DFT results

1. low-density amorphous structure of InGaZnO4 at 5.53 grams per cubic centimetre, O atom (neighbours Zn at 1.95 Å (which has 4 O), Zn at 1.95 Å (5 O), In at 2.04 Å (5 O); 2.46 Å from the defect) at interstitial H (charge -1; as H on metal; nearest metals In at 1.7 Å, Zn at 2.7 Å, In at 2.7 Å, Zn at 3.9 Å and Ga at 3.9 Å): HSE06 ΔSCF on r²SCAN geometries (remark: not checked against measurements; a learned potential made the glass; usually not the lowest form at this charge; includes a lasting rearrangement of the glass; without the cell's charged background, about 0.2 eV higher per unit of positive charge) E_B(O 1s) − ⟨E_B(O 1s, defect-free film)⟩ -0.91 eV